First-principles data

When Ti2CuAl (Pmmm) is calculated with r2SCAN, the near-Fermi-level density of states (DOS, window half-width ≈ 0.2 eV) is 0.897 states/eV per atom.